## bixbyite In2O3 [Ia-3], Mo on In's site next to Zn on In's site, charge +2, on the In site with 6 O at 2.13 to 2.23 Å, atom: Mo with 6 O at 1.81 to 2.18 Å, part of the defect
r²SCAN ΔSCF results
remark: such values missed their lab check, which had only other elements; less sure, as charge may have moved towards the hole
Mo 3d BE shift referenced to the molybdenum-on-indium defect with charge +3: -0.48 eV
final-state screening term in ΔE$_B$(Mo 3d) relative to Mo_In(q = +3): 0.01 eV

## amorphous Al2O3 between Mo(110) electrodes with 6.2 more O per nm², Mo atom (bonded to 1 Si at 2.50 Å and 12 Mo at 2.68 to 3.14 Å; bonded to the added Si; 2.3 Å into the electrode from the electrode's outer plane) at Si on Mo's site (0.3 Å into the electrode from the electrode's outer plane) in a stack
r²SCAN ΔSCF results
remark: atoms' shifts narrowly missed their lab check; one small model of the interface; the stack has a lower, rebuilt form
Mo 3d core-level shift relative to the same atom in the defect-free structure: -0.18 eV

## 2H-MoS2 [P63/mmc], Cl on S's site next to Ta on Mo's site, 2H polytype, at the measured lattice, charge 0, atom: Mo with 5 S at 2.39 to 2.41 Å and 1 Cl at 2.47 Å, 2.5 Å from the defect
HSE06 ΔSCF on r²SCAN geometries results
remark: such values missed their lab check, which had only other elements
Mo 3d core-level shift relative to the perfect crystal: 0.09 eV

## Mo(110)/m-HfO$_2$(010)/Mo(110) stack with 5.6 extra O atoms per nm², Mo atom (bonded to 1 Si at 2.47 Å and 12 Mo at 2.62 to 3.15 Å; bonded to the added Si; 2.3 Å into the electrode from the electrode's outer plane) at Si on Mo's site (0.4 Å into the electrode from the electrode's outer plane) in a stack
LAK ΔSCF on r²SCAN geometries results
remark: atoms' shifts narrowly missed their lab check; one small model of the interface; includes a wider rearrangement of the stack
Mo 3d core-level shift relative to the same atom in the defect-free structure: -0.17 eV